Simulation summary

Q: What does r²SCAN ΔSCF on r²SCAN+rVV10 geometries give for an O atom (in C9H21O3Ti; bonded to C and Ti; accepting an H bond from O; one of 3 alike) of the adsorbed product of the step O-H* + Ti(OiPr)4 → O-Ti(OiPr)3* + iPrOH on hydroxylated α-Al₂O₃(0001) surface with 15.3 bridging OH groups per nm² (coverage 0.73 per nm²) (remark: not checked against measurements; the product may have lower forms)?
A: The core-level O 1s binding-energy shift (relative to O bonded to C and Ti in gaseous Ti(OiPr)4) is -1.66 eV, the initial-state part of the O 1s shift (relative to O bonded to C and Ti in gaseous Ti(OiPr)4) is -0.88 eV and the final-state (screening) part of the O 1s shift (relative to O bonded to C and Ti in gaseous Ti(OiPr)4) is -0.78 eV.

Q: What does PBEsol on HSE06 geometries give for N on the O site complexed with Cu on the Zn site in wurtzite zinc(II) oxide (charge 0, spin 1, about C1 symmetry, nucleus: Zn with 1 N at 1.96 Å and 3 O at 1.97 to 2.00 Å, 3.16 Å from the atom with the most spin) (remark: the isotropic part lacks core polarization)?
A: The isotropic ⁶⁷Zn hyperfine coupling a is -7.20 MHz and the axial ⁶⁷Zn hyperfine coupling b (A∥ = a + 2b) is 1.33 MHz.